Calculated properties

MoP<sub>2</sub>V in P-3m1 by LDA (remark: doubtful: it includes the strain energy of another functional's geometry) => energy relative to the P63/mmc order 37.63 meV/atom
ScNbN2 in P-6m2 by PET-OMAD-S (machine-learned potential) => energy relative to the P63/mmc order 160.7 meV/atom